First-principles data

ordered Cd$_{0.5}$Zn$_{0.5}$Se$_{0.5}$Te$_{0.5}$ [P3m1]
functional: DFT (PBE)
volume: 30.1 Å³/atom

TaSiC$_{2}$ [P6$_{3}$mc]
functional: DFT (PBEsol)
volume: 12.2 Å³/atom